Calculated properties

ZrTi$_2$CN$_2$ in I4mm, no. 107
functional: vdW-DF-cx
remark: doubtful: it includes the strain energy of another functional's geometry
E$_f$: -1.62 eV atom⁻¹